Formula & Symmetry & System & Theory & Remark & Result \\
\hline
rupture of the Zr–N bond of Zr(OH)$_{3}$-NHZr(OH)$_{3}$ (a molecular model of the oxidised surface of zirconium nitride) by the HF$_{2}$⁻ anion in water & - & 3 further explicit waters, etchant at 1 mol/L, a path on which the metal first binds the new group & ωB97M-V/SMD//B3LYP-D4 & this method missed its lab check; includes the metal's uptake of water; the metal may hold too few waters; forms with a further bridge, which can be much lower, were left out & E$_{elec}$(RC) rel. to isolated reactants -214.7 kJ/mol; ΔE$_{elec}$ of TS1 (Zr-F formation) vs. separated reactants -200.4 kJ/mol; electronic energy ΔE of intermediate 1 (bond unbroken, new ligand other than H₂O on the metal centre) with respect to the free reactants -271.1 kJ/mol; TS2 electronic energy referenced to the free reactants (Zr-F bond-forming step) -238.7 kJ/mol; electronic energy change from separated reactants to the second intermediate, in which the metal has gained a ligand other than water and the bond is still intact -295.5 kJ/mol; electronic energy of the zirconium–nitrogen bond cleavage transition state (TS3) referenced to the infinitely separated reactants -229.3 kJ/mol \\
Rh & Fm$\bar{3}$m & random substitution of rhodium by ruthenium, 5.8 per 100 lattice sites & r2SCAN on PBEsol geometries & - & Fermi-level DOS per atom 1.1 states/(eV atom) \\
zinc-blende InP & F-43m & Ga on P's site, charge +3, spin 1/2, about Cs symmetry & HSE & this charge is never the stable one & total spin population on the Ga atoms 0.28 electrons; total spin population on the In atoms 0.35 electrons; total spin population on the P atoms 0.36 electrons \\
wurtzite AlN with Ga on 8.33% of the cation sites and Gd on 8.33% of the cation sites & - & stress-free, one quasi-random Al40Ga4Gd4N48 cell, uniform polarization reversal through the layered hexagonal structure & r2SCAN+rVV10 & 4f levels left out & cell volume per cation at the saddle point 20.97 Å^3; axial ratio c/a at the transition state 1.279; computed E$_{g}$ (at the transition state) 3.08 eV \\
gas-phase silylation Mo((CH3)3CN)2Cl2 + SiH4 → Mo((CH3)3CN)2(SiH3)Cl + HCl & - & - & ωB97M-V//ωB97X-D3(BJ) & - & Eckart transmission coefficient for the highest-energy transition state at 100 °C 1.2; Eckart transmission coefficient for the highest-energy transition state at 200 °C 1.1; Eckart transmission coefficient for the highest-energy transition state at 300 °C 1.1; Eckart transmission coefficient for the highest-energy transition state at 400 °C 1.1 \\
Cu & Fm$\bar{3}$m & random substitution of copper by silver, 12.0 per 100 lattice sites & r2SCAN on PBEsol geometries & - & rough proportion of the projected density of states (PDOS) at the Fermi energy due to copper 90 %; rough proportion of the projected density of states (PDOS) at the Fermi energy due to silver 10 % \\
galena (PbS) & Fm$\bar{3}$m & rhodium at the lead position, in the growth that favours it most, with chemical potentials relative to the elements of -0.24 eV for Rh and -0.41 eV for Pb & r2SCAN+rVV10 with HSE06 band edges & not checked against measurements & defect formation energy of the +1 charge state for E$_{F}$ at the valence band edge 1.40 eV; defect formation energy of the 0 charge state for E$_{F}$ at the valence band edge 2.01 eV; defect formation energy of the -1 charge state for E$_{F}$ at the valence band edge 2.86 eV; defect formation energy of the -2 charge state for E$_{F}$ at the valence band edge 3.44 eV; defect formation energy of the -3 charge state for E$_{F}$ at the valence band edge 4.21 eV; formation energy with the Fermi level at midgap 1.80 eV \\
amorphous In-Ga-Zn oxide (In:Ga:Zn = 1:3:2) & - & O atom (of a hydroxyl; neighbours Ga at 1.91 Å (which has 4 O), Ga at 1.94 Å (5 O); H at 0.997 Å; 1.0 Å from the defect) at interstitial H (charge +1; as a hydroxyl; nearest metals Ga at 2.4 Å, Ga at 2.5 Å, Ga at 2.5 Å, Zn at 2.6 Å and In at 3.1 Å) & r2SCAN with a full core hole & such values missed their lab check; a learned potential made the glass & ΔE$_{onset}$ (O K-edge XAS, relative to the same atom without the defect) 1.79 eV; O K-edge XAS centroid shift vs. the same atom in the defect-free structure 1.01 eV \\
amorphous In-Ga-Zn-O (In:Ga:Zn = 3:1:1) & - & Zn atom (with a share of the trapped electrons; neighbours O at 2.00, 2.02 and 2.07 Å; nearest metal In at 2.60 Å; 4.19 Å from the defect) at interstitial H (charge -1; as a hydroxyl; nearest metals Zn at 2.4 Å, In at 2.6 Å, Ga at 2.6 Å, In at 2.7 Å and In at 2.9 Å) & HSE06 on r2SCAN geometries & such values missed their lab check; a learned potential made the glass; metals trap two of the electrons, and in HSE06 such forms are almost never as stable as charge +1; includes a lasting rearrangement of the glass; the sign means little, as η is near 1 & ⁶⁷Zn C_Q -17.9 MHz; asymmetry η$_{Q}$ of the quadrupole coupling tensor 0.91 \\
amorphous SiO2 with 4.1 F per nm² & - & N atom (bonded to 2 C and Mo) of intact adsorbed Mo(NtBu)2(NMe2)2, coverage 0.69 per nm² & r2SCAN ΔSCF on r2SCAN+rVV10 geometries & its lab check passed, but had no case like this; one small patch, and a learned potential made the glass; the surface is metastable, as it has a lower form & N 1s core ionization energy (relative to the vacuum level of the surface with no adsorbate, calibrated using one experimental peak) 403.94 eV \\
MoO$_{2}$Cl$_{2}$ adsorbate on the clean (110) face of rutile-structured GeO$_{2}$ & - & coverage 0.93 per nm², intact & ωB97M-V//r2SCAN+rVV10 & not checked against measurements; depends on the slab's thickness & adsorption energy E$_{ads}$ (negative = exothermic) -1.60 eV \\
reaction Al(iPr-amd)Cl* → AlCl* + iPr-amd* on Al-terminated Ni2Al3(10-11) & - & iPr-amd: N,N'-diisopropylacetamidinate & harmonic transition-state theory on RPBE//rev-vdW-DF2 & - & log10 of the forward rate constant in s⁻¹ at 200 °C 4.0; log10 of the forward rate constant in s⁻¹ at 300 °C 5.7; log10 of the forward rate constant in s⁻¹ at 400 °C 7.0; log₁₀(k_−1/s⁻¹), reverse step, per site with θ = 1 for each reacting adsorbate, T = 300 °C -3.3 \\
a 5-atom Zn cluster on monolayer 1T-PtSe2 & - & lowest form found, unreacted with the surface & rev-vdW-DF2 & the same calculation in r2SCAN+rVV10 missed its lab check; the flat form isn't level & energy gain per atom on clustering of isolated adatoms (positive if clustering is favorable) 0.23 eV; energy required to detach a single atom from the cluster onto the bare surface as an isolated adatom 0.44 eV; per-atom energy with the bulk metal as zero 0.69 eV; E$_{b}$/n relative to isolated gas-phase atoms (positive = bound) 0.42 eV; splitting energy into 3-atom + 2-atom adsorbed clusters 0.62 eV \\
pristine (001) facet of C54-type TiSi$_{2}$ & - & C atom (bonded to 2 H, N and C; one of 4 alike) of intact adsorbed Hf(NEtMe)4, coverage 0.64 per nm² & r2SCAN+rVV10 & the thin slab distorts; the surface is metastable, as it has a lower form & d$_{min}$(C–H) 1.09 Å; max. C-H bond distance 1.10 Å; C–N bond length 1.46 Å; bond distance R(C–C) 1.53 Å; perpendicular height above the outermost heavy atom of the adsorbate-free substrate 5.6 Å \\
gas-phase oxidative addition RhCp(CO) + H2S → RhHCp(SH)(CO) & - & - & ωB97X-D3(BJ) & - & Hirshfeld atomic charge q(Rh) in the product 0.31 e \\
SiF$_{3}$-Si(SiH$_{3}$)$_{2}$GeH$_{3}$/F⁻ etch reaction (SiGe cluster model, Si-Si bond breaking, aqueous) & - & 3 further explicit waters, etchant at 1 mol/L, an alternative to the lowest path found, associative path & PBE0-D3(BJ)/SMD//B3LYP-D4 & this method missed its lab check; rough, as a constrained structure stands in for a saddle & Gibbs energy of activation at 25 °C taken as the largest increase from the reactants or any preceding minimum 47.9 kJ/mol \\
4H-polytype SiC(0001) with every topmost Si atom bearing one OH & - & ordered monolayer of the silanetriol C6H7F9O3Si (O-H* + R-Si(OH)3 → O-Si(OH)2R* + H2O, R = 1H,1H,2H,2H-perfluorohexyl), 3.05 molecules per nm², 1 per cell & rev-vdW-DF2 & not checked against measurements; on the hexagonally stacked one of this polytype's two terraces; the silanes aren't cross-linked & average reaction energy per adsorbate (uncoated surface and gas as reference, negative = favourable) -1.03 eV; area-normalised energy of reaction between the uncoated substrate and the vapour (negative when exothermic) -3.1 eV/nm² \\
reaction of H$_{3}$PO$_{4}$ with the scandium silicate model compound Sc(OH)$_{2}$(H$_{2}$O)-OSi(OH)$_{3}$ to break the Sc–O bond under aqueous conditions & - & 3 further explicit waters, etchant at 1 mol/L, a path on which the metal first binds the new group & r2SCAN-D4/SMD//B3LYP-D4 & this method missed its lab check; the metal has fewer neighbors than in many solids, so may react far more easily than its film; the metal may hold too few waters; ωB97M-V's barriers on metals are below measured ones; forms with a further bridge, which can be much lower, were left out & Gibbs energy of activation at 25 °C taken as the largest increase from the reactants or any preceding minimum 46.0 kJ/mol; log10 of the per-bond transition state theory rate in s⁻¹ at 25 °C in 1 M etchant 4.7 \\
Ga$_{2}$O$_{3}$ with an amorphous structure & - & O atom (of a hydroxyl; neighbours Ga at 2.05 Å (which has 6 O), Ga at 2.12 Å (5 O), Ga at 2.19 Å (5 O); H at 0.979 Å; 0.98 Å from the defect) at interstitial H (charge +1; as a hydroxyl; nearest metals Ga at 2.5 Å, Ga at 2.5 Å, Ga at 2.6 Å, Ga at 2.8 Å and Ga at 2.8 Å) & LAK on r2SCAN geometries & such values missed their lab check; a learned potential made the glass & oxygen-17 quadrupolar coupling C_Q -5.47 MHz; asymmetry η$_{Q}$ of the quadrupole coupling tensor 0.20 \\
amorphous Al$_{2}$O$_{3}$ with an amorphous ZrO$_{2}$ overlayer & - & O atom (bonded to 3 Zr at 2.07 to 2.23 Å; 3.2 Å from the defect's centre; 5.9 Å into the amorphous ZrO2 from the other interface) at an O vacancy (charge 0; 5.7 Å into the amorphous ZrO2 from the interface) in a stack & HSE06 ΔSCF & atoms' shifts narrowly missed their lab check; one small model of the interface; includes a wider rearrangement of the stack & O 1s BE shift vs. the same atom without the defect 0.06 eV \\
amorphous oxide of Ga and Zn in the atomic ratio 1:5 & - & O atom (bonded to 1 Ga and 2 Zn; 2.75 Å from the defect) at an O vacancy (charge +2; the missing O was bonded to 4 Zn; nearest metals Zn at 2.3 Å, Zn at 2.4 Å, Zn at 2.6 Å, Zn at 3.3 Å and Zn at 3.4 Å) & r²SCAN & such values missed their lab check; a learned potential made the glass & oxygen-17 quadrupolar coupling C_Q 3.93 MHz; asymmetry η$_{Q}$ of the quadrupole coupling tensor 0.25 \\
interstitial hydrogen in amorphous indium tin zinc oxide (In:Sn:Zn = 1:1:1) & - & - & HSE & a learned potential made the glass; probably too shallow; leaves out levels buried in the valence band & SD over sites of the filled KS level of H, q = -1 0.19 eV \\
aminated monoclinic HfO$_{2}$(001) (bridging NH$_{2}$: 3.8 nm⁻², bridging OH: 3.8 nm⁻²) & - & surface N atom (bonded to H and 2 Hf, and to Mo of the adsorbate; 0.1 Å above the adsorbate-free surface's top heavy atom) beside the adsorbed product of the step N-H* + MoO2Cl2 → N-MoO2Cl* + HCl, coverage 0.95 per nm² & HSE06 ΔSCF on r2SCAN+rVV10 geometries & its lab check passed, but had no case like this; the surface is metastable, as it has a lower form; the product may have lower forms & N 1s core ionization energy (relative to the vacuum level of the surface with no adsorbate, calibrated using one experimental peak) 401.74 eV \\
hydroxylated h-La$_{2}$O$_{3}$(0001) with 10.0 OH/nm² & - & reaction O-H* + O-AlEt2* → (O)2AlEt* + C2H6 (later ligand exchange; following O-H* + AlEt3 → O-AlEt2* + C2H6; the grafted Al is bonded to one O and one OH of the surface), 1.20 nm² cell & RPBE//r2SCAN+rVV10 & r2SCAN+rVV10 missed its lab check on barriers; may be largely strain; other bonds change too & energy barrier 0.85 eV; reverse activation energy from the adsorbed products 2.22 eV \\
amorphous In-Ga-Zn oxide (In:Ga:Zn = 1:1:2) & - & O atom (bonded to 2 Ga and 1 Zn at 1.85 to 2.06 Å), defect-free, quenched sample 7 & LAK on r2SCAN geometries & such values missed their lab check; a learned potential made the glass & oxygen-17 quadrupolar coupling C_Q 4.11 MHz \\
baddeleyite (ZrO$_{2}$) & - & fluorine interstitial complexed with fluorine at the oxygen position, charge -1, spin 1/2, on the O site with 3 Zr at a mean 2.09 Å, about C1 symmetry, nucleus: Zr with 6 O at 2.13 to 2.30 Å and 2 F at 2.31 to 2.52 Å, with the most spin & HSE & hardly checked against measurements for such a metal; much of the isotropic part may be the PAW potential's error; the isotropic part is numerically unsure by about 3 MHz; the orbital term is left out, and may be large; the isotropic part lacks core polarization & a$_{iso}$(⁹¹Zr) 100 MHz \\
gas-phase addition Mo((CH3)3CN)2Cl2 + SiH4 → MoH(SiH3NC(CH3)3)((CH3)3CN)Cl2 & - & - & PBE0-D3(BJ)//ωB97X-D3(BJ) & not checked against measurements & 298 K reaction enthalpy -20.3 kJ/mol \\
gas-phase oxidative addition MoHCp(CO)2 + Si2H6 → MoH(SiH3)2Cp(CO)2 & - & - & ωB97M-V//ωB97X-D3(BJ) & - & Eckart transmission coefficient for the highest-energy transition state at 100 °C 1; Eckart transmission coefficient for the highest-energy transition state at 200 °C 1; Eckart transmission coefficient for the highest-energy transition state at 300 °C 1; Eckart transmission coefficient for the highest-energy transition state at 400 °C 1 \\
Al$_{2}$O$_{3}$ on (0001)-oriented GaN & - & Ga atom (bonded to 4 N at 1.92 to 2.02 Å; 2.4 Å from the defect's centre; 3.5 Å into the GaN from the interface at the Ga face (0001) of GaN) at interstitial H (charge +1; 1.3 Å into the GaN from the interface at the Ga face (0001) of GaN) in a stack & HSE06 ΔSCF & atoms' shifts narrowly missed their lab check; one small model of the interface; the glass has partly ordered & Ga 2p BE shift vs. the same atom without the defect 0.38 eV \\
amorphous In-Ga oxide (In:Ga = 1:1) & - & O atom (bonded to 3 Ga; 3.08 Å from the defect) at interstitial H (charge -1; as H on metal; nearest metals In at 1.8 Å, In at 2.1 Å, In at 3.1 Å, Ga at 3.3 Å and Ga at 3.3 Å) & LAK on r2SCAN geometries & such values missed their lab check; a learned potential made the glass; usually not the lowest form at this charge; includes a lasting rearrangement of the glass & oxygen-17 quadrupolar coupling C_Q 4.99 MHz \\
amorphous-phase Nb$_{2}$O$_{5}$ & - & reaction Nb-O + NH3 → Nb-NH2 + H-O of one molecule with one Nb-O bond, lowest found in a search over such bonds & r2SCAN+rVV10 & this method missed its lab check on reaction energies; a learned potential made the glass; the search is unsure in glasses with a metal & reaction energy ΔE referenced to the isolated molecule and the bare glass, negative if favorable -1.24 eV \\
La-substituted wurtzite Zn$_{0.67}$Mg$_{0.33}$O (cation-site fraction 4.17%) with compensating cation vacancies (cation-site fraction 2.08%) & - & stress-free, one quasi-random Zn29Mg16La2O48 cell & r2SCAN+rVV10 & - & volume per cation site 23.87 Å^3; c/a lattice parameter ratio 1.560; mean dimensionless internal parameter, u 0.3951 \\